Simulation summary

PBEsol gives Pt5PdGe3 in Amm2 (remark: doubtful: the cell and its end members may not have kept one structure) a mixing enthalpy with respect to P-62m Pt2Ge and P-62m Pd2Ge of -15.32 meV atom⁻¹.